Tb2Ir2Ge (C2/c), (001) surface by r2SCAN -> surface energy 1.4 J/m²
Ca₂GaSbO₆ (100) surface (P2₁/c) by r2SCAN -> surface energy 1.6 J/m²